| Crystal | System | Method | Remark | ¹⁷O NMR quadrupolar coupling parameter C_Q [MHz] |
|---|---|---|---|---|
| amorphous Ga<sub>2</sub>O<sub>3</sub> | O atom (bonded to 3 Ga; 3.67 Å from the defect) at an O vacancy holding one H (charge -1; as H on metal; the missing O was bonded to 3 Ga; nearest metals Ga at 1.8 Å, Ga at 1.9 Å, Ga at 2.4 Å, Ga at 3.3 Å and Ga at 3.6 Å) | HSE06 on r²SCAN geometries | such values missed their lab check; a learned potential made the glass; metals trap two of the electrons, and in HSE06 such forms are almost never as stable as charge +1 | 4.24 |